At the r2SCAN+rVV10 level, tetragonal Cu16Mg7TiSn8Te32 in I-42m, no. 121 shows a ΔHf of -0.3 eV per atom.